Calculated properties

AlYTe₂ (Pm) (600 K) was studied in r2SCAN+rVV10, where its median MFP of heat-carrying phonons equals 10 nm, its median group speed of heat-conducting phonon modes equals 2.3 km/s and its τ_median of heat-conducting phonons equals 4.5 ps.